r2SCAN meta-GGA gives V_Pd⁰ (next to 8 Pd and 4 Pt) in Pd6 Pt1 Rh1 (space group P4/mmm) (32-atom cell) an average nearest-neighbor outward relaxation at the defect site of -0.049 Å and a largest displacement magnitude among host-lattice atoms of 0.062 Å. r2SCAN meta-GGA gives v_Al⁰ in Al2 Co9 V1 (space group P4/mmm) (48-atom cell) (remark: doubtful) an average nearest-neighbor outward relaxation at the defect site of -0.055 Å and a largest displacement magnitude among host-lattice atoms of 0.059 Å. r2SCAN meta-GGA gives V_Hf⁰ (next to 3 Ge and 10 Hf) in Ge1 Hf3 (space group P1) (32-atom cell) an average nearest-neighbor outward relaxation at the defect site of 0.009 Å and a largest displacement magnitude among host-lattice atoms of 0.211 Å. r2SCAN meta-GGA gives a neutral V-on-Rh antisite in V2RhPt (space group Cmmm) (32-atom cell) an average nearest-neighbor outward relaxation at the defect site of 0.025 Å and a largest displacement magnitude among host-lattice atoms of 0.059 Å. r2SCAN meta-GGA predicts that V_Cu⁰ (site 2 of 4) in Au1 Cu7 Sn8 (space group P-3m1) (48-atom cell) has an average nearest-neighbor outward relaxation at the defect site of -0.071 Å and a largest displacement magnitude among host-lattice atoms of 0.089 Å. r2SCAN meta-GGA gives a neutral Ni vacancy in Zr2Ni2Sn (space group P42/mnm) (40-atom cell) an average nearest-neighbor outward relaxation at the defect site of 0.001 Å and a largest displacement magnitude among host-lattice atoms of 0.136 Å. r2SCAN meta-GGA gives a neutral Ti vacancy (site 2 of 3) in LiTi3O6 (space group R3) (40-atom cell) an average nearest-neighbor outward relaxation at the defect site of 0.177 Å and a largest displacement magnitude among host-lattice atoms of 0.226 Å. r2SCAN meta-GGA predicts that a neutral Br vacancy in Na4BrI3 (space group Pm-3m) (32-atom cell) has an average nearest-neighbor outward relaxation at the defect site of 0.103 Å and a largest displacement magnitude among host-lattice atoms of 0.103 Å. r2SCAN meta-GGA gives a neutral As vacancy (next to 3 Al and 1 In) in In4Al3P4As3 (space group P1) (28-atom cell) an average nearest-neighbor outward relaxation at the defect site of -0.119 Å and a largest displacement magnitude among host-lattice atoms of 0.713 Å. r2SCAN meta-GGA predicts that V_Y⁰ in Mg2 Si2 Y1 (space group P4/mmm) (30-atom cell) has an average nearest-neighbor outward relaxation at the defect site of 0.004 Å and a largest displacement magnitude among host-lattice atoms of 0.067 Å. r2SCAN meta-GGA gives a neutral Ir vacancy in NaCaIrH6 (space group F-43m) (72-atom cell) an average nearest-neighbor outward relaxation at the defect site of -0.602 Å and a largest displacement magnitude among host-lattice atoms of 0.602 Å. r2SCAN meta-GGA gives V_La⁰ in Au6 La1 (space group C2/c) (28-atom cell) an average nearest-neighbor outward relaxation at the defect site of -0.100 Å and a largest displacement magnitude among host-lattice atoms of 0.266 Å.